(0001)-oriented GaInV4C2 surface in P-6m2; r2SCAN meta-GGA; surface formation energy 1.63 J/m2
(210)-oriented FeSi-type CoSi surface, NM calculation; r2SCAN meta-GGA; surface formation energy 2.28 J/m2
(011)-oriented In3AsO7 surface in C222_1; r2SCAN meta-GGA; surface formation energy 1.06 J/m2
(11-3)-oriented TaLaCa2O6 surface in Pc; r2SCAN meta-GGA; surface formation energy 1.22 J/m2
(111)-oriented KB6 surface in Pm-3m; r2SCAN meta-GGA; surface formation energy 1.49 J/m2
ThHf4N6 in Cmcm, (001) surface; r2SCAN meta-GGA; surface formation energy 1.86 J/m2
(10-11)-oriented Al2NbTi3C2 surface in P3m1; DFT-LDA; surface formation energy 2.58 J/m2
(20-3)-oriented Sr8Ba7KO16 surface in C2/m; r2SCAN meta-GGA; surface formation energy 0.66 J/m2
(111)-oriented Pt3Li surface in Pm-3m; r2SCAN meta-GGA; surface formation energy 1.59 J/m2
Zr5Sn3N in P63/mcm, (21-30) surface; r2SCAN meta-GGA; surface formation energy 1.56 J/m2
(110)-oriented alpha-CaF2 surface; r2SCAN+rVV10; surface formation energy 0.78 J/m2 [experiment: CaF2 (Fm-3m): surface energy 0.45 J/m² (298 K)]
(01-12)-oriented Pd17Ba2 surface in R-3m; r2SCAN meta-GGA; surface formation energy 1.37 J/m2